Formula & Space group & Method & Result \\
\hline
Ta$_{2}$PdAl$_{3}$ & P6$_{3}$/mmc, #194 & r2SCAN meta-GGA & unscreened Drude ħω_p 3.06 eV; lowest principal unscreened plasma frequency 2.43 eV; position of the lowest plasmon resonance 19.93 eV; solar absorptance α$_{s}$ (opaque) 44 %; VLT (10 nm film) 23 %; width of the photon-energy range with hyperbolic dispersion 0.00 eV \\
Zr5Sn2Si2 & Cmce & r2SCAN meta-GGA & unscreened Drude ħω_p 2.77 eV; lowest principal unscreened plasma frequency 1.95 eV; position of the lowest plasmon resonance 16.65 eV; solar absorptance α$_{s}$ (opaque) 48 %; VLT (10 nm film) 28 %; width of the photon-energy range with hyperbolic dispersion 0.00 eV \\
SmRhIn$_{2}$ & Cmcm, #63 & r2SCAN meta-GGA & unscreened Drude ħω_p 4.10 eV; lowest principal unscreened plasma frequency 3.81 eV; position of the lowest plasmon resonance 12.52 eV; solar absorptance α$_{s}$ (opaque) 44 %; VLT (10 nm film) 25 %; width of the photon-energy range with hyperbolic dispersion 0.00 eV \\
FeNiAl$_{2}$ & P4/mmm, #123 & r2SCAN meta-GGA & unscreened Drude ħω_p 2.36 eV; quasi-static Q$_{LSPR}$ (−ε$_{1}$/ε$_{2}$) at 633 nm 0.23; solar absorptance α$_{s}$ (opaque) 43 %; VLT (10 nm film) 31 %; mean imaginary dielectric constant ε₂ due to interband transitions at wavelengths of 800 to 2500 nm 51 \\
LiGd$_{2}$Ru & Fm-3m, #225 & r2SCAN meta-GGA & unscreened Drude ħω_p 3.91 eV; position of the lowest plasmon resonance 10.68 eV; solar absorptance α$_{s}$ (opaque) 47 %; VLT (10 nm film) 29 %; mean imaginary dielectric constant ε₂ due to interband transitions at wavelengths of 800 to 2500 nm 27 \\
SrCa2LaS4 & P2/m & r2SCAN meta-GGA & unscreened Drude ħω_p 3.22 eV; lowest principal unscreened plasma frequency 3.00 eV; position of the lowest plasmon resonance 1.39 eV; threshold photon energy ħω_ib for interband absorption 1.58 eV; energy width of the transparent range above the plasmon 0.19 eV; solar absorptance α$_{s}$ (opaque) 71 % \\
Zr$_{2}$Pt$_{2}$Bi & P4/mbm, #127 & r2SCAN meta-GGA & unscreened Drude ħω_p 4.33 eV; lowest principal unscreened plasma frequency 3.69 eV; position of the lowest plasmon resonance 15.28 eV; quasi-static Q$_{LSPR}$ (−ε$_{1}$/ε$_{2}$) at 633 nm 0.06; solar absorptance α$_{s}$ (opaque) 37 %; VLT (10 nm film) 20 % \\
Zr$_{6}$Ru$_{5}$Al$_{7}$ & P6$_{3}$/mcm, #193 & r2SCAN meta-GGA & unscreened Drude ħω_p 1.59 eV; lowest principal unscreened plasma frequency 1.50 eV; position of the lowest plasmon resonance 18.30 eV; quasi-static Q$_{LSPR}$ (−ε$_{1}$/ε$_{2}$) at 633 nm 0.02; solar absorptance α$_{s}$ (opaque) 42 %; VLT (10 nm film) 22 % \\